| Crystal | Case | Theory | Remark | Bader charge of the reacting Co atom at the transition state [e] | Bader charge of the reacting C atom at the transition state [e] | Bader charge of the reacting H atom at the transition state [e] |
|---|---|---|---|---|---|---|
| Co (0001), bare | reaction Mo(C6H6)2 → C12H11Mo* + H* (by C-H scission), 0.84 nm² supercell | r²SCAN+rVV10 | crowded by its periodic images | 0.12 | -0.31 | -0.12 |